DFT results

According to HSE06, an O self-interstitial (O_i) in cubic yttrium sesquioxide (space group Ia-3, cubic) (charge -1, spin 1/2, about C1 symmetry, nucleus: O with 4 Y at 2.23 to 2.30 Å, 2.71 Å from the atom with the most spin) (remark: this charge is never the stable one) has a net p-electron spin within the atom's projector augmented-wave sphere of 0.039 electrons.
At the r2SCAN-D4/SMD//B3LYP-D4 level, Si-N bond breaking in silicon nitride (modeled by the cluster Si(NHSiH3)3-NH2) by H2O with assistance from 1,2-ethanediamine in aqueous solution (3 further explicit waters, etchant at 1 mol/L, associative path) (remark: this method missed its lab check) shows a relative Gibbs energy of the pre-reactive complex (25 °C, separated reactants as zero) of 16.5 kJ mol⁻¹, a Gibbs free energy difference ΔG at 25 °C of transition state 1 (Si-O formation accompanied by H transfer) with respect to the sum of the isolated reactants of 53.8 kJ mol⁻¹, a relative free energy ΔG of the adduct IM1 at 25 °C (separated reactants taken as zero) of 44.6 kJ mol⁻¹, a TS2 free energy referenced to the free reactants (H-transfer step, T = 25 °C) of 43.1 kJ mol⁻¹, a ΔG(separated reactants → adduct Int2) at 25 °C of 11.5 kJ mol⁻¹ and a ΔG(separated reactants → product complex) at 25 °C of -50.3 kJ mol⁻¹.
According to r2SCAN+rVV10, a polar o-phase (Pca21) HfO2 (111) film with 5 layers of metal ions and vacuum on both sides (polar axis c, with 4 × (O replaced by 2 F) on each face per 45 Å² cell) (remark: not checked against measurements) has an average Bader charge on the cations of cation plane 1, counting from the surface with positive polarization charge of 2.72 e, an average Bader charge on the cations of cation plane 2, counting from the surface with positive polarization charge of 2.67 e, an average Bader charge on the cations of cation plane 3, counting from the surface with positive polarization charge of 2.67 e, an average Bader charge on the cations of cation plane 4, counting from the surface with positive polarization charge of 2.67 e and an average Bader charge on the cations of cation plane 5, counting from the surface with positive polarization charge of 2.74 e.
According to rev-vdW-DF2, the reaction SiCl(CH3)2* → Si(CH3)2* + Cl* on Ni(111) (remark: not checked against measurements) has a reaction energy for separately adsorbed reactants and products of -0.42 eV.
At the r2SCAN+rVV10 level, GeMe4 adsorbed on α-cristobalite SiO2(101) with 4.9 single silanols per nm² (coverage 0.61 per nm², intact) shows a net Bader charge of the adsorbate of 0.03 e and an adsorption-induced vacuum level shift of -0.12 eV.
At the HSE06 on r2SCAN geometries level, a Zn atom (bonded to 5 O; 2.66 Å from the defect) at interstitial H (charge -1; as a hydroxyl; nearest metals Ga at 2.3 Å, In at 2.4 Å, Zn at 2.7 Å, In at 2.7 Å and Zn at 2.8 Å) in amorphous InGaZnO_x (In/Ga/Zn molar ratio 2/1/2) (remark: such values missed their lab check; a learned potential made the glass; it may ionize in a larger cell; metals trap two of the electrons, and in HSE06 such forms are almost never as stable as charge +1) shows a ⁶⁷Zn quadrupole coupling C_Q (eQV_zz/h) of -17.8 MHz.
At the r2SCAN+rVV10 level, one Cu atom on suspended single-layer 1H-WSe2 with a pair of neighbouring V_Se in the upper face (where it lands from below) (remark: this method missed its lab check) shows a vertical displacement from the sheet midplane, upward positive of -2.77 Å.
According to rev-vdW-DF2, the reaction CHCHCHCHCH(a) → CHCHCCHCH(a) + H(a) on PtSi(011), Si termination, b < a < c axis convention (remark: this method missed its lab check) has an activation energy from the adsorbed reactant of 0.84 eV.
According to r2SCAN, a C interstitial defect (C_i) in t-zirconium(IV) oxide has a carbon Bader net charge at a total defect charge of +4 of 2.04 e, a carbon Bader net charge at a total defect charge of +2 of 1.22 e and a carbon Bader net charge at a total defect charge of 0 of 0.05 e.
According to transition-state theory on PBE0-D3(BJ) with Lindemann falloff, the gas-phase reaction Al(C2H5)2(EtCp) → Al(C2H5)2(CH3) + cyclo[C(CH2)CHCHCHCH] (remark: the same calculation in ωB97M-V missed its lab check on main-group rates; a bond opens before this saddle, over an unknown barrier) has an upper-limit log10 k (k in s⁻¹) at 300 °C with 100 Pa of N2 as bath gas of -4.5.
At the LDA level, polar orthorhombic (Pca21) ZrO2 with Sn on 6.25% of the cation sites (stress-free, one quasi-random Zr30Sn2O64 cell) (remark: not checked against measurements) shows an isotropic aggregate bulk modulus, (KV + KR)/2 of 215 GPa and a shear modulus (Voigt–Reuss–Hill average) of 108 GPa.
At the r2SCAN+rVV10 level, wurtzite-structure ZnO with 25% of its cation sites occupied by Ca ((0001) film at -1% biaxial strain, one quasi-random Zn36Ca12O48 cell) (remark: not checked against measurements) shows a c-axis longitudinal speed of sound under open-circuit conditions of 6.03 km/s.
According to r2SCAN ΔSCF on r2SCAN+rVV10 geometries, a surface O atom (bonded to 3 Mo, and to Ta of the adsorbate; 0.1 Å above the adsorbate-free surface's top heavy atom; one of 2 alike) beside reacted TaCl5 (split into Cl4Ta (on Mo and O) and Cl (on Mo)) on O(2×1)/Mo(110) with threefold-hollow adsorption at θ_O = 0.5 (coverage 0.89 per nm²) (remark: its lab check passed, but had no case like this; other products may be lower) has an O 1s core-electron binding energy (CEBE) from EF on a scale anchored to one measured line of 531.13 eV.
At the PBE0-D3(BJ)//ωB97X-D3(BJ) level, the gas-phase electron–BrNO collision process yielding the NBr⁺ fragment ion, a neutral O atom and 2 free electrons (remark: not checked against measurements) shows a thermochemical onset at 0 K of 16.00 eV.
According to RPBE on r2SCAN geometries, a Mn dopant on a Cu site (Mn_Cu) in copper dialuminide (space group I4/mcm, tetragonal) (remark: not checked against measurements) has a solution energy of Mn relative to bulk Mn and bulk Cu of 0.27 eV.
At the ωB97M-V//r2SCAN+rVV10 with a CCSD(T) cluster correction level, the reaction GeH4(g) + H* → GeH3* + H2(g) (exchange with a surface group; the two bonds swap partners) at a surface Si atom on Si(001)-(2×1)-H surface with the in-plane lattice strained −3.0% from its unstrained value (2.22 nm² cell) (remark: not checked against measurements) shows an E_ads of the unreacted molecule (negative = bound) of -0.23 eV, an overall reaction energy, from separated reactants to separated products of -0.29 eV, a reaction energy from separated reactants to adsorbed products, before desorption of -0.35 eV and a product desorption energy of 0.06 eV.